Simulation summary

Formula & Symmetry & Method & Remark & Formation enthalpy [eV/atom] \\
\hline
tetragonal Hf$_2$ZrTiN$_4$ & P4mm & WC & doubtful: it includes the strain energy of another functional's geometry & -2.2 \\